Task: estimate the HSEsol result for the (010) surface of ZnVO3 (space group Cmcm) (10.2 Å film).
Answer: magnetic moment 0.20 μB/atom

Task: estimate the HSE06+D3(BJ) result for Pt3VS2Se6 (space group Pm).
Answer: magnetic moment 0.14 μB/atom

Task: estimate the HSE06 result for GaMnInF6 (space group P312).
Answer: magnetic moment 0.56 μB/atom

Task: estimate the PBEsol result for the (110) surface of Fe4Pt5Ni (space group P4/mmm) (7.6 Å film).
Answer: magnetic moment 1.45 μB/atom

Task: estimate the BEEF-vdW result for the (110) facet of Zn2NiCo (space group Fm-3m) (t_film = 8.0 Å).
Answer: magnetic moment 0.11 μB/atom

Task: estimate the PBEsol result for the (11-20) facet of VZnLa2O6 (space group R-3) (t_film = 5.6 Å).
Answer: magnetic moment 0.10 μB/atom

Task: estimate the optPBE-vdW result for the (11-20) facet of FeNaCs2H6 (space group P-3m1) (t_film = 12.3 Å).
Answer: magnetic moment 0.10 μB/atom

Task: estimate the r2SCAN+rVV10 result for PbMn4Sc4Si3 (space group I4mm).
Answer: magnetic moment 1.21 μB/atom

Task: estimate the r2SCAN result for the (110) facet of full-Heusler Mn2TiGe (space group Fm-3m) (t_film = 4.1 Å) (remark: doubtful).
Answer: magnetic moment 0.97 μB/atom

Q: What does HSE06 give for the (100) facet of Bi2FeF8 (space group C2/m) (t_film = 9.3 Å)?
A: The magnetic moment is 0.36 μB/atom.

Task: estimate the HSE06 result for NbMnZn2O6 (space group P1).
Answer: magnetic moment 0.40 μB/atom

Q: What does PBEsol give for the (110) facet of CsCl-type CuGd (t_film = 12.2 Å) (remark: doubtful)?
A: The magnetic moment is 3.58 μB/atom.

Q: What does HSE12 give for the (100) facet of MoHfO4 (space group Cmmm) (t_film = 13.4 Å)?
A: The magnetic moment is 0.33 μB/atom.

Q: What does HSE12s give for Ni2SmSb2 (space group P4/nmm) (remark: not the ground state)?
A: The magnetic moment is 1.30 μB/atom.

Task: estimate the HSE06 result for the (010) facet of Co3RbO6 (space group C2/m) (t_film = 16.8 Å).
Answer: magnetic moment 0.30 μB/atom

Q: What does HSE06 give for the (100) facet of RuMnLaP2 (space group I-4m2) (t_film = 8.0 Å)?
A: The magnetic moment is 0.64 μB/atom.

Q: What does PBEsol give for Ti8Mn2Co3Rh3 (space group I4/mmm) (remark: doubtful)?
A: The magnetic moment is 0.12 μB/atom.

Task: estimate the PBEsol result for the (110) facet of thortveitite-type Co2As2O7 (t_film = 5.0 Å).
Answer: magnetic moment 0.55 μB/atom

Q: What does LDA give for TiCsTe2 (space group C2/c)?
A: The magnetic moment is 0.25 μB/atom.

Q: What does PBEsol give for NiPtF2 (space group R-3m)?
A: The magnetic moment is 0.50 μB/atom.

Q: What does HSE06 give for Pd3Fe2Mn2 (space group Imm2)?
A: The magnetic moment is 2.05 μB/atom.

Q: What does rVV10 give for ReW2TaSe8 (space group Pmm2)?
A: The magnetic moment is 0.01 μB/atom.

Q: What does HISS give for MnPt2Zn8 (space group Immm) (remark: not the ground state)?
A: The magnetic moment is 0.36 μB/atom.

Task: estimate the rVV10 result for a sheet of VSe2 (space group R3m) (3 layers).
Answer: magnetic moment 0.32 μB/atom

Task: estimate the r2SCAN result for MnY2KO5 (space group Immm).
Answer: magnetic moment 0.44 μB/atom

Task: estimate the PBEsol result for the (100) surface of Cs4RuO4 (space group I4/m) (17.0 Å film) (remark: not the ground state).
Answer: magnetic moment 0.22 μB/atom

Task: estimate the GAM result for the (100) facet of H2V2O5 (space group C2/m) (t_film = 6.0 Å).
Answer: magnetic moment 0.22 μB/atom

Task: estimate the SOGGA result for the (100) surface of CoPtPdNi (space group I-4m2) (5.6 Å film).
Answer: magnetic moment 0.92 μB/atom

Q: What does r2SCAN give for Cu3CoSc4 (space group P4/mmm)?
A: The magnetic moment is 0.07 μB/atom.

Q: What does PBEsol give for the (10-11) facet of AgCo2 (space group P-3m1) (t_film = 6.7 Å)?
A: The magnetic moment is 1.13 μB/atom.

Q: What does PBEsol give for FeMnTa2 (space group Fm-3m)?
A: The magnetic moment is 0.20 μB/atom.

Q: What does r2SCAN give for the (11-20) facet of FeRbO6I (space group P312) (t_film = 10.1 Å) (remark: doubtful)?
A: The magnetic moment is 0.33 μB/atom.